Computed values

Ca2LaGa6 (10-10) (P6/mmm, No. 191), film thickness 12.7 Å by HSEsol (remark: doubtful: it includes the strain energy of another functional's geometry) => surface energy 1.34 J/m2